Calculated properties

[r²SCAN] (021)-oriented MgPt3O6 surface (Cmmm): γ_surf = 1.36 J m-2
[r2SCAN+rVV10] (110)-oriented ScNbRu2 surface (Fm-3m): γ_surf = 2.75 J m-2
[r²SCAN] (001)-oriented Cu5Sn7 surface (I4mm): γ_surf = 0.45 J m-2
[r²SCAN] (11-20)-oriented TbPt2Cu3 surface (P6/mmm): γ_surf = 1.66 J m-2
[r2SCAN+rVV10] (20-3)-oriented Sb3Se4 surface (C2/m): γ_surf = 0.21 J m-2
[r2SCAN+rVV10] Ge5Te7 (C2/m), (100) surface (remark: perhaps lowered by a distortion): γ_surf = 0.23 J m-2
[r²SCAN] (11-1)-oriented LaAg(CO3)2 surface (C2/c): γ_surf = 0.47 J m-2
[r2SCAN+rVV10] (100)-oriented La2CdSe4 surface (Fd-3m): γ_surf = 0.52 J m-2
[r2SCAN+rVV10] (201)-oriented Sc5S2 surface (C2/c): γ_surf = 1.35 J m-2
[r2SCAN+rVV10] La4AgTe3 (P2/c), (111) surface: γ_surf = 0.82 J m-2
[LDA] (20-21)-oriented Y3SiN2 surface (P63/mmc): γ_surf = 1.36 J m-2
[r²SCAN] (100)-oriented LiBaBS3 surface (P21/c): γ_surf = 0.43 J m-2
[r²SCAN] (112)-oriented chalcopyrite CuAlTe2 surface (remark: may be polar): γ_surf = 0.52 J m-2
[r²SCAN] (110)-oriented Y2AsSe surface (P4/mmm): γ_surf = 0.67 J m-2
[r²SCAN] (010)-oriented PtSnTe surface (Pca21): γ_surf = 0.51 J m-2
[PBEsol] (101)-oriented Y12Cu5In surface (Immm): γ_surf = 1.18 J m-2